Computed values

outward hopping of atomic Cl at the Rh(110) facet, 1.6 Cl/nm², subsurface (2.15–4.3 Å) → surface, most stable sites by BEEF-vdW + harmonic transition-state theory on rescaled rev-vdW-DF2 geometries and vibrations (remark: not checked against measurements; metastable, as a structure with a displaced host atom lies over 1 eV lower; a lower route may have been missed) => log₁₀ rate constant (s⁻¹) at 200 °C 10.8, log₁₀ rate constant (s⁻¹) at 300 °C 11.2, log₁₀ rate constant (s⁻¹) at 400 °C 11.5